Simulation summary

When As substituting for Te (site 3 of 3) in Ag2SnTe3 (Cc) (1 in 18) is calculated with rev-vdW-DF2 (remark: doubtful: it includes the strain energy of another functional's geometry), the energy of substitution is 0.81 eV.

When Mg at the Y position in YB6 (Pm-3m) (1 in 8) is calculated with HSE06, the energy of substitution is 2.93 eV.

We ran SOGGA on Au at the Mo position in MoP (P3m1) (1 in 18) (remark: doubtful: it includes the strain energy of another functional's geometry) and found that its energy of substitution is 3.66 eV.

When In at the Ga position (12-fold site) in Ca3Zn2Ga9 (C2/m) (1 in 18) is calculated with SCAN+rVV10 (remark: doubtful: it includes the strain energy of another functional's geometry), the energy of substitution is -0.07 eV.

When Cd at the Al position (next to 1 C and 3 N) in Al6C3N2 (R-3m) (1 in 18) is calculated with PBEsol, the energy of substitution is 3.00 eV.

When Bi at the Te position (site 1 of 3) in ordered MoVS2.5Te1.5 (P3m1) (1 in 9) is calculated with optB88-vdW (remark: doubtful: it includes the strain energy of another functional's geometry), the energy of substitution is 0.97 eV.

We ran HSE06 on P substituting for As in ScPd4As2 (P42/mnm) (1 in 8) and found that its energy of substitution is -0.63 eV.

We ran MACE-MPA-0 (machine-learned potential) on Ti at the Ta position (site 2 of 2) in HfTa2NbC4 (Pmm2) (1 in 8) and found that its energy of substitution is -0.55 eV.

We ran HSE06 on F substituting for O (site 6 of 6) in Sr2H3B5O11 (C2) (1 in 22) and found that its energy of substitution is 3.55 eV.

We ran vdW-DF3-opt1 on La substituting for Ba in Ba2AuSb (P4/mmm) (1 in 16) (remark: doubtful: it includes the strain energy of another functional's geometry) and found that its energy of substitution is -0.02 eV.

When Co at the Si position (site 1 of 3) in Ta5Si3 (Fmmm) (1 in 12) is calculated with MS-PBEl (remark: doubtful: it includes the strain energy of another functional's geometry), the energy of substitution is 1.43 eV.

When W substituting for Mo (next to 2 Mo and 6 V) in V3Mo4 (R-3) (1 in 16) is calculated with OFR2 (remark: doubtful: it includes the strain energy of another functional's geometry), the energy of substitution is 0.06 eV.

When Ga at the C position in ZnCN2 (C2) (1 in 8) is calculated with r²SCAN, the energy of substitution is 3.70 eV.

We ran WC on Mo substituting for Ti in L12 TiAl3 (Pm-3m) (1 in 8) (remark: doubtful: it includes the strain energy of another functional's geometry) and found that its energy of substitution is 1.22 eV.

When Ru at the Pt position (site 1 of 3) in tetragonal Pt3Al (P4/mbm) (1 in 24) is calculated with HSE06, the energy of substitution is 1.19 eV.

We ran PBEsol on Ge at the Al position in V-phase Sc2AlSi2 (1 in 6) and found that its energy of substitution is 0.73 eV.

When Pt substituting for V in VCo3 (Pm-3m) (1 in 8) is calculated with rMS-RPBEl, the energy of substitution is 2.17 eV.

We ran r²SCAN+rVV10 on Ge at the As position in MnPd5As (P4/mmm) (1 in 4) and found that its energy of substitution is -0.04 eV.

When vanadium at the Cd position in zincblende CdS (F-43m) (1 in 16) is calculated with PET-OMat-S (machine-learned potential), the energy of substitution is 0.59 eV.

When Hf at the Ru position in Ru2B3 (P6_3/mmc) (1 in 16) is calculated with r²SCAN, the energy of substitution is 0.99 eV.

We ran HSE06 on Sn at the Al position (6-fold site) in Sc3Cu2Al7 (C2/m) (1 in 21) and found that its energy of substitution is 0.71 eV.

We ran r²SCAN+D3(BJ) on Ge at the Sb position (site 1 of 2) in In6AlP5Sb2 (P1) (1 in 4) (remark: doubtful: it includes the strain energy of another functional's geometry) and found that its energy of substitution is 0.63 eV.

When P at the As position in BaCuAs (I4_1md) (1 in 10) is calculated with PBEsol, the energy of substitution is -0.02 eV.

When Sr at the Pb position in β-PbO2 (1 in 8) is calculated with MS0 (remark: doubtful: it includes the strain energy of another functional's geometry), the energy of substitution is -0.80 eV.